Calculated properties

When Fe$_{Hf}$ in hafnon (hafnium silicate) (charge -2, spin 2, about D2d symmetry, nucleus: Fe with 8 O at 2.16 to 2.39 Å, part of the defect and with the most spin) is calculated with PBEsol on HSE06 geometries (remark: transition-metal guests' couplings missed their lab check; the orbital term is left out, and may be large), the ⁵⁷Fe isotropic HFC constant is -19.2 MHz and the ⁵⁷Fe dipolar hyperfine parameter A$_{dip}$ (A∥ = A$_{iso}$ + 2A_dip) is 5.49 MHz.

When the Li$_{Ga}$-Fe$_{Ga}$ associate in gallium nitride (charge +1, spin 3, about Cs symmetry, nucleus: Fe with 4 N at 1.84 to 1.95 Å, part of the defect and with the most spin) is calculated with PBEsol on HSE06 geometries (remark: transition-metal guests' couplings missed their lab check; may be spin-contaminated; not a gapped ground state in this method; the orbital term is left out, and may be large), the ⁵⁷Fe isotropic HFC constant is -7.59 MHz and the ⁵⁷Fe dipolar hyperfine parameter A$_{dip}$ (A∥ = A$_{iso}$ + 2A_dip) is -1.45 MHz.

When Fe on B's site in BN (F-43m) (charge 0, spin 5/2, about Td symmetry, nucleus: Fe with 4 N at 1.81 Å, part of the defect and with the most spin) is calculated with r²SCAN on HSE06 geometries (remark: transition-metal guests' couplings missed their lab check; the orbital term is left out, and may be large), the ⁵⁷Fe isotropic HFC constant is -8.53 MHz and the ⁵⁷Fe dipolar hyperfine parameter A$_{dip}$ (A∥ = A$_{iso}$ + 2A_dip) is 0.00 MHz.